ordered Hf0.75Ti0.25P (P3m1), (11-20) slab, film thickness 5.4 Å
functional: DFT (r2SCAN)
work function Φ: 4.1 eV

gadolinium diboride (GdB2), (11-20)-oriented film, thickness ≈ 8 Å, Y substituted for the outermost Gd
functional: hybrid DFT (HSE06)
work function Φ: 3.0 eV

MoPd3 (R-3m), (11-20) surface, 11.0 Å film
functional: DFT (r2SCAN)
work function Φ: 4.5 eV

TaV2Co5 (I4/mmm), (100) surface, 9.0 Å film
functional: hybrid DFT (HSE06)
work function Φ: 4.5 eV

CuAg8 (R-3), (0001) slab, film thickness 6.9 Å
functional: hybrid DFT (HSE06)
remark: doubtful
work function Φ: 4.4 eV

ZnNi2Mn (I4/mmm), (100) slab, film thickness 5.6 Å
functional: HSE12s
remark: doubtful
work function Φ: 4.0 eV

Al5W2 (P4/mbm), (100) slab, film thickness 18.2 Å
functional: r2SCAN+D3(BJ)-ATM
work function Φ: 4.6 eV

NbTaTi2C3 (R3m), (11-20) slab, film thickness 7.7 Å
functional: hybrid DFT (HSE06)
work function Φ: 3.4 eV

Nb4W3Mo4 (C2/m), (110) surface, 4.4 Å film
functional: DFT (r2SCAN)
work function Φ: 4.2 eV

Zr2IrP (P21/m), (001) surface, 7.1 Å film
functional: BEEF-vdW
work function Φ: 2.8 eV

GaSn2Sb (I-42d), (110) surface, 4.5 Å film
functional: HSEsol
work function Φ: 4.4 eV

Al3Cu2NiHfSc2 (Amm2), (010) slab, film thickness 17.9 Å
functional: DFT (PBEsol)
work function Φ: 3.6 eV